Computed values

tetragonal BaTiO3 (P4mm)
functional: r²SCAN
remark: doubtful: two programs disagree under PBEsol
median optical transition energy: 6.931 eV